First-principles data

compound & space group & theory & result & experiment \\
\hline
HfNi$_{6}$Si & P4/mmm, no. 123 & r2SCAN & calculated density 10.09 g/cm^3; formation energy ΔE$_{cp}$ relative to the most competing phases 24 meV atom⁻¹; cohesive energy 5.31 eV atom⁻¹; N(E$_{F}$) 0.29 per eV per atom & - \\
KBaLaScInN$_{4}$ & P4/nmm, no. 129 & r2SCAN & calculated density 5.00 g/cm^3; cohesive energy 4.28 eV atom⁻¹; N(E$_{F}$) 0.48 per eV per atom & - \\
NiCu & P-6m2, no. 187 & r2SCAN & calculated density 9.31 g/cm^3; formation energy ΔE$_{cp}$ relative to the most competing phases 56 meV atom⁻¹; cohesive energy 4.22 eV atom⁻¹; N(E$_{F}$) 0.58 per eV per atom & - \\
BiGa$_{2}$O$_{5}$ & C2/c, no. 15 & r2SCAN+rVV10 & calculated density 7.64 g/cm^3; formation energy ΔE$_{cp}$ relative to the most competing phases 66 meV atom⁻¹; cohesive energy 4.57 eV atom⁻¹ & - \\
MgPdInSb$_{3}$ & P3m1, no. 156 & r2SCAN+rVV10 & calculated density 6.31 g/cm^3; formation energy ΔE$_{cp}$ relative to the most competing phases 70 meV atom⁻¹; cohesive energy 3.21 eV atom⁻¹; N(E$_{F}$) 0.31 per eV per atom & - \\
O3-type sodium chromium disulfide & - & r2SCAN & calculated density 3.23 g/cm^3; formation energy ΔE$_{cp}$ relative to the most competing phases -106 meV atom⁻¹; cohesive energy 3.89 eV atom⁻¹ & density = 3.3 g/cm³ (caswellsilverite, calculated from cell, X-ray) \\
SrMn$_{3}$O$_{4}$ & P4/mmm, no. 123 & r2SCAN+U & calculated density 4.48 g/cm^3; formation energy ΔE$_{cp}$ relative to the most competing phases 233 meV atom⁻¹; N(E$_{F}$) 0.16 per eV per atom & - \\
GaMoSbSe5 & P1 & r2SCAN+rVV10 & calculated density 5.54 g/cm^3; formation energy ΔE$_{cp}$ relative to the most competing phases 51 meV atom⁻¹; cohesive energy 3.71 eV atom⁻¹ & - \\